Computed values

We ran r2SCAN meta-GGA on low-density a-InGaZnO4 (5.53 g/cm³) with interstitial O (at a site where it rests at charge 0 as a peroxide ion, with O bonded to Zn at 1.89 Å, In at 2.10 Å, and O bonded to Ga at 1.88 Å, Zn at 2.13 Å, Fermi level at the conduction band minimum, against ½O2) (remark: a learned potential made the glass; not checked against measurements, and a related check on crystals missed; one site in one model) and found that its formation energy of the defect in the 0 charge state is 1.00 eV.
When CH2N adsorbed on Mo(111) is calculated with rev-vdW-DF2 (remark: this method missed its lab check), the formation energy E_f with respect to gaseous CH4, NH3 and H2 is 0.25 eV.
When CH3NH/NiSi(010) (Ni/Si-terminated, axis convention b < a < c) is calculated with optB88-vdW//rev-vdW-DF2 (remark: the same calculation in rev-vdW-DF2 missed its lab check), the formation energy E_f with respect to gaseous CH4, NH3 and H2 is -0.25 eV.
When Cl_i in a-In-Ga-Zn-O (In:Ga:Zn = 4:1:1) (at a site where it rests at charge -1 as a chloride ion, with Cl bonded to In at 2.61 Å, In at 2.65 Å, In at 2.91 Å, In at 2.92 Å, Fermi level at the conduction band minimum, against ½Cl2) is calculated with HSE06 hybrid DFT (remark: a learned potential made the glass; not checked against measurements; one site in one model; includes a lasting rearrangement of the glass), the formation energy of the defect in the -1 charge state is -0.08 eV.